Simulation summary

Calculations on the reaction Mg(tfac)2* → Mg vacancy + Mg(tfac)2(g) (tfac = trifluoroacetylacetonate) at a top Mg atom (originally bonded to 5 F) on MgF2(110) slab (1.58 nm² cell) with RPBE//r²SCAN+rVV10 (remark: not checked against measurements; a state may be metastable) yield a desorption energy of the volatile etch product of 0.59 eV.

With r²SCAN+rVV10, we obtain for the reaction O-H* + TiCp(OMe)3 → O-Ti(C5H5)(OMe)2* + MeOH (first ligand exchange) on α-cristobalite SiO2(101) with 4.9 single silanols per nm² (1.63 nm² cell) a TS bond length of the new H-O bond of 1.30 angstrom, a TS bond length of the new Ti-O bond of 2.18 angstrom, a saddle-point distance R(O···H) of the bond broken in the reaction of 1.11 angstrom, a saddle-point distance R(Ti···O) of the bond broken in the reaction of 2.16 angstrom and a lower limit on ν_i of the TS imaginary mode of 319 cm⁻¹.

With r2SCAN, we obtain for an O dangling bond (backed by one Si) with Cl in place of the O near the interface of SiO2 on Si(110) (5.8 Å into the amorphous SiO2 from interface 1) (remark: one site in one model; not checked against measurements) a passivation reaction energy (negative if exothermic) exchanging atoms with Cl2 molecules and O2 molecules at a Fermi level at mid-gap of Si of -0.32 eV.

With optB88-vdW//rev-vdW-DF2, we obtain for HCOOH* → HCO* + OH* on CH2CHCHCH2-precovered Ru(0001) (2.0 CH2CHCHCH2/nm²) (1.02 nm² cell) (remark: the same calculation in rev-vdW-DF2 missed its lab check on clean surfaces' barriers; an adsorbed state may be short-lived) an E_a,rev (from separately adsorbed products) of 0.80 eV.

With r2SCAN, we obtain for Fe on Hf's site in HfZrO4 [Pc] (net spin 4 μB at charge +2 and 5 μB at charge +1, in a metastable form at charge +1) (remark: the same atoms are lower as another defect) a ΔQ in the one-dimensional configuration coordinate diagram (+2/+1) of 2.91 amu^½ Å and a largest shift in atomic position between the relaxed +2 and +1 charge states of 0.26 angstrom.

With r2SCAN, we obtain for an O atom (bonded to 3 In at 2.03 to 2.17 Å) in amorphous In-Zn oxide (In:Zn = 5:1) (defect-free, quenched sample 5) (remark: such values missed their lab check; a learned potential made the glass) a NQCC C_Q for ¹⁷O of 5.45 MHz and an EFG asymmetry parameter η of 0.41.

With rev-vdW-DF2, we obtain for IrCl(CO) adsorbed on an IrSi(011) slab (axes b < a < c), Si-terminated and precovered with 2.5 Cl per nm² (1.57 nm² cell) (remark: an adsorbed state may be short-lived) a net adsorbate charge (Bader partitioning of the electron density) of -0.69 e, a ΔΦ (after minus before adsorption) of 0.15 eV and a harmonic ν_max of the adsorbate of 2006 cm⁻¹.

Calculations on an O vacancy plus N close to the interface between SiO2 and a polar face of Al0.25Ga0.75N (1.0 Å into the amorphous SiO2 from interface 1, the metal face, (0001), of Al0.25Ga0.75N against SiO2) with r2SCAN (remark: one site in one model; not checked against measurements) yield a dissociation energy for release of a free N atom, defect charge q = +1 in both initial and final states of 4.84 eV, a dissociation energy for release of a free N atom, defect charge q = 0 in both initial and final states of 5.31 eV and a binding energy relative to an isolated N atom with the Fermi level at the conduction band minimum of Al0.25Ga0.75N (positive = bound) of 6.08 eV.

With rev-vdW-DF2, we obtain for an ordered monolayer of C6H6O (R-OH → RO* + ½ H2, R = phenyl) on pristine W(110) (remark: not checked against measurements; a small difference, which magnifies errors; at one density or more, a ring has leant over, and binds through its carbons) a differential reaction energy per molecule from 3.54 to 4.04 molecules/nm² (negative = favorable) of -5.0 eV and a differential reaction energy per molecule from 4.04 to 4.72 molecules/nm² (negative = favorable) of -1.3 eV.

Calculations on V_O + S near the interface of o-Hf0.5Zr0.5O2(100) on amorphous SiO2 (0.3 Å into the orthorhombic Hf0.5Zr0.5O2 from interface 1) with r2SCAN (remark: one site in one model; shallow levels aren't counted; a charge that is stable in HSE06 wasn't tried in r2SCAN) yield a stable charge q for E_F at the VBM of orthorhombic Hf0.5Zr0.5O2 of 2 e and a preferred charge state with E_F at the bottom of the conduction band of orthorhombic Hf0.5Zr0.5O2 of 0.00 e.

With HSE06 on r²SCAN geometries, we obtain for an O atom (bonded to 4 Zn; 3.44 Å from the defect) at an O vacancy (charge +2; the missing O was bonded to 1 In and 3 Zn; nearest metals Zn at 2.0 Å, Zn at 2.2 Å, Zn at 2.5 Å, In at 2.6 Å and In at 3.3 Å) in amorphous In-Zn oxide (In:Zn = 1:5) (remark: such values missed their lab check; a learned potential made the glass) a NQCC C_Q for ¹⁷O of -1.46 MHz.

With HSE06, we obtain for a substitutional vanadium impurity at the Si site next to a Si vacancy defect in 4H-silicon carbide (4H polytype, charge -1, spin 1, on the hexagonal site of Si and the quasi-cubic site of Si, about Cs symmetry, nucleus: Si with 4 C at 1.84 to 1.90 Å, 1.84 Å from the atom with the most spin, mean of 2 alike) (remark: the isotropic part lacks core polarization) a weakest principal silicon-29 hyperfine coupling of 11.9 MHz, a middle principal silicon-29 HFC value by magnitude of 12.9 MHz and a ²⁹Si A-tensor eigenvalue of greatest magnitude of 13.6 MHz.

With r²SCAN on HSE06 geometries, we obtain for the Li–N complex (Li_{Mg}–N_{O}) in MgO (magnesium oxide) (charge +1, spin 1/2, about C1 symmetry, nucleus: O with 6 Mg at 2.09 to 2.16 Å, 2.77 Å from the atom with the most spin) (remark: this charge is never the stable one; the sign means little, as η is near 1) a ¹⁷O quadrupole coupling constant of -0.71 MHz.

Calculations on hafnium interstitial in amorphous W50Si20N30 (relaxed from the largest voids, mean over sites) with r2SCAN (remark: not checked against measurements; a learned potential made the glass; the glass settled further at some sites) yield an E_sol (ref. bulk Hf) of -1.76 eV.

With RPBE//r²SCAN+rVV10, we obtain for the ligand transfer F* + AlCl(CH3)2 → CH3* + AlFCl(CH3), which hands CH3 to a top Zr atom (originally bonded to 6 F; already with 2 CH3 in place of as many F) on β-ZrF4(100) (1.54 nm² cell) (remark: r2SCAN+rVV10 missed its lab check on barriers; a higher saddle may lie on the way; a lower path may exist; the barrier may be largely the molecule's release from another site; the saddle may be that of another motion) an intrinsic activation energy (relative to the adsorbed reactant) of 1.73 eV and a ΔE_TS (relative to the separated reactants) of 1.66 eV.

With rev-vdW-DF2, we obtain for the reaction C2H6* → C2H5* + H* on Al-terminated NiAl(100) (remark: this method missed its lab check) a forward barrier E_a,fwd, referenced to the adsorbed reactant of 0.88 eV and a transition-state level on the energy profile, with the gas-phase reactant as zero of 0.69 eV.

Calculations on B on Ga's site next to Ca on Ga's site in wurtzite GaN [P63mc] (charge -1, atom: Ca with 5 N at 2.22 to 2.89 Å, part of the defect) with r2SCAN yield a QTAIM atomic charge of Ca in the ground state of 1.45 e.

Calculations on an ordered monolayer of the thiol C7H8S (R-SH → RS* + ½ H2, R = benzyl) on bare Pt(111) (5 molecules per nm², 2 per cell) with rev-vdW-DF2 (remark: this kind of calculation missed its lab check; such changes were mostly too negative) yield an overlayer-induced change in work function ΔW of -2.27 eV.

Calculations on interstitial H near the interface of amorphous HfO2 on monolayer WS2 (0.4 Å into the monolayer WS2 from interface 1, bonded to 1 O at charge +1, bonded to 1 Hf at charge -1) with HSE06+D3(BJ) (remark: one site in one model; its depth differs with its charge) yield a net spin moment of the cell at charge -1 of 0.00 Bohr magnetons, a d(H–Hf), shortest bond of the H atom, q = -1 of 1.911 angstrom and a Q(H) from IAO analysis, charge state -1 of -0.37 e.

With ωB97M-V//r²SCAN+rVV10, we obtain for the reaction Hf(hfac)* + F* + Hhfac(g) → Hf(hfac)2* + HF(g) at a top Hf atom (originally bonded to 6 F) on HfF4(-111) slab (1.78 nm² cell) (remark: not checked against measurements) a ΔE_uptake of the ligand of -0.48 eV.

Calculations on an O atom (bonded to 2 In and 2 Zn; 3.19 Å from the defect) at an O vacancy (charge 0; the missing O was bonded to 1 In, 1 Ga and 1 Zn; nearest metals Ga at 1.7 Å, Zn at 1.9 Å, In at 2.4 Å, Zn at 3.0 Å and Zn at 3.5 Å) in amorphous mixed oxide of indium, gallium and zinc in the atomic proportions 4:2:3 with HSE06 on r²SCAN geometries (remark: such values missed their lab check; a learned potential made the glass) yield a NQCC C_Q for ¹⁷O of -2.74 MHz.

Calculations on an O atom (bonded to 1 In and 2 Zn; 3.32 Å from the defect) at an O vacancy (charge +2; the missing O was bonded to 4 Zn; nearest metals Zn at 2.3 Å, Zn at 2.4 Å, Zn at 2.4 Å, Zn at 3.3 Å and Zn at 3.4 Å) in non-crystalline InGaZnO4 with r2SCAN (remark: such values missed their lab check; a learned potential made the glass; the sign means little, as η is near 1) yield a NQCC C_Q for ¹⁷O of 4.20 MHz and an EFG asymmetry parameter η of 0.91.

Calculations on Ta(CH3)Cl2F2 + HF → TaCl2F3 + CH4 (gas-phase protonolysis) with ωB97X-D3(BJ) yield a first reactant's reacting Ta–C bond length of 2.12 angstrom, a BO_Mayer(Ta–C) of the reacting bond in reactant 1 of 1.10, a Hirshfeld atomic charge on tantalum in reactant 1 of 0.75 e, a second reactant's reacting H–F bond length of 0.93 angstrom and a Mayer's bond order for the reacting hydrogen-fluorine bond in the second-listed reactant of 0.97.

Calculations on CoAl (cobalt aluminide) [Pm-3m] (in uniaxial strain normal to (100), lateral lattice held) with r2SCAN (remark: run without spin, though a magnetic state lies lower at the highest stress; past the first instability in r2SCAN) yield a frequency of the softest non-translational phonon mode in a small supercell under 30% tensile strain (negative values denote imaginary modes) of -0.72 THz and a frequency of the softest non-translational phonon mode in a small supercell under 45% tensile strain (negative values denote imaginary modes) of -2.77 THz.

With HSE06 (partly with r²SCAN force constants) + T-matrix and Boltzmann transport, we obtain for As on O's site in wurtzite BeO [P63mc] (neutral, 1 unpaired electron, 1e20 defects/cm³) (remark: the same calculation in r2SCAN missed its lab check; leaves out scattering by the defect's spin or reorientation; from a small supercell, whose images affect the defect strongly) a mean phonon relaxation rate due to defect scattering at 3 THz of 12 ns⁻¹, a mean phonon relaxation rate due to defect scattering at 4 THz of 200 ns⁻¹, a mean phonon relaxation rate due to defect scattering at 6 THz of 280 ns⁻¹, a mean phonon relaxation rate due to defect scattering at 8 THz of 180 ns⁻¹, a mean phonon relaxation rate due to defect scattering at 12 THz of 150 ns⁻¹ and a mean phonon relaxation rate due to defect scattering at 16 THz of 170 ns⁻¹.

With harmonic transition-state theory on optB88-vdW//rev-vdW-DF2, we obtain for the dissociation of adsorbed Si2Cl6 into adsorbed SiCl2SiCl3 and Cl on Mo/Si-terminated tetragonal MoSi2(110) (remark: the same calculation in rev-vdW-DF2 missed its lab check on barriers; the barrier may be too low, as DFT didn't follow the whole path; it probably has a faster way to split) a log10(k_f/s⁻¹) at 200 °C of 11.8, a log10(k_f/s⁻¹) at 300 °C of 11.9, a log10(k_f/s⁻¹) at 400 °C of 12.0, a common logarithm of the rate constant of the back reaction in s⁻¹ per site, at 300 °C and unit coverages of 3.2 and a log10 of the fraction of gas-phase collisions with the surface that lead to reaction at 300 °C of 0.0.

With TASK on r²SCAN geometries, we obtain for P63mc 4H-SiC with 1.56% substitution of C by Pb (7.6×10²⁰ cm⁻³) (periodic array of neutral dopants, site beside 4 Si (hexagonal), at the undoped r2SCAN lattice, site symmetry 3m, no spin-orbit coupling) (remark: not checked against measurements; another form is close in energy, and other methods may prefer it) a VBM shift upon doping, with host-core alignment of -0.138 eV, a fraction of spectral weight preserved at the valence band edge of 82 %, a proportion of the VBM wavefunction residing on Pb of 1.2 %, a CBM shift upon doping, with host-core alignment of -0.038 eV, a Bloch spectral weight of the CB edge of 91 % and a percentage contribution of lead to the conduction band minimum (CBM) of 2.4 %.

Calculations on a bilayer of MoSiGeN4 (N-Ge-N-Mo-N-Si-N from the bottom) on MoSi2N4 in AbBcBbA CaAbAaC stacking (sites lettered from the bottom, anions in capitals, strained to a common lattice) with HSE06 on r²SCAN+rVV10 geometries (remark: not checked against measurements) yield a calculated energy band gap of 1.6 eV.

Calculations on a neutral Bi atom on Si's site in clean Si(001)-2×1, strained by −3.0% in its plane (2.22 nm² cell) with HSE06-D3(BJ)//r²SCAN+rVV10 (remark: r2SCAN+rVV10 missed its lab check; its electronic state is in doubt; may include the trapping of the dopant's carrier) yield a segregation energy to the first (top) atomic layer from the 9th (negative = energetically favored) of -2.38 eV, an E_seg, 9th → 2nd layer (negative if favorable) of -0.73 eV, an energy change on moving the atom from the ninth to the third layer, between dimer rows of -0.45 eV, an E_seg, 9th → 3rd layer, under a dimer row (negative if favorable) of -0.30 eV, a ΔE_seg (L9 → L4, trough site between dimer rows), <0 favourable of -0.44 eV and a ΔE_seg (L9 → L4, sub-dimer-row site), <0 favourable of -0.21 eV.

Calculations on the gas-phase reaction Ni(CO)3(PF3) → Ni(CO)2(PF3) + CO with a collision-limit estimate on r²SCAN-D4//PBE0-D3(BJ) (remark: not checked against measurements) yield an upper limit of log10 k∞ (k∞ in s⁻¹) at 200 °C of 1.6.

Calculations on an N atom (bonded to 3 Si at 1.70 to 1.72 Å; 4.7 Å from the defect's centre; 3.7 Å into the amorphous Si4O5N2 from the other interface) at interstitial H (charge -1; 4.2 Å into the amorphous Si4O5N2 from the interface) in a stack of Si(001)–Si4O5N2 interface with PBEsol ΔSCF on HSE06 geometries (remark: atoms' shifts narrowly missed their lab check; one small model of the interface) yield a N 1s core-electron binding energy shift (ΔCEBE), zeroed at the interior average of the amorphous Si4O5N2 film without the defect of -0.27 eV, an initial-state (IS) core-level shift ΔE_IS of N 1s, with the mean binding energy inside the defect-free amorphous Si4O5N2 taken as zero of -0.45 eV and a final-state contribution to the N 1s core-level shift relative to the mean line inside defect-free amorphous Si4O5N2 of 0.18 eV.

With r²SCAN+rVV10//rev-vdW-DF2, we obtain for the reaction SiH3CH3* → SiH2CH3* + H* on Ni/Si-terminated NiSi(111) precovered with 1.9 (Cp) per nm² (1.54 nm² cell) (remark: not checked against measurements; an adsorbed state may be short-lived) a Δ_rE for separately adsorbed species of -1.40 eV.